Computed values

arsenopyrite-type FeSbS (600 K) was studied in r²SCAN, where its lattice thermal conductivity equals 7.7 W/(m K), its isotopically pure lattice thermal conductivity equals 7.8 W/(m K), its lattice thermal conductivity at a grain size of 100 nm equals 4.6 W/(m K), its lattice heat diffusivity equals 3.2 mm²/s, its volumetric heat capacity at constant volume equals 2.43 MJ/(m³ K) and its heat-capacity-weighted anharmonic phonon linewidth as a percentage of frequency equals 0.96.